Calculated properties

[PBE+D3(BJ)] S1 Te1 W1, two-dimensional structure, 2L, parallel, top-layer S over bottom-layer W: binding energy of the two layers = 0.599 J/m²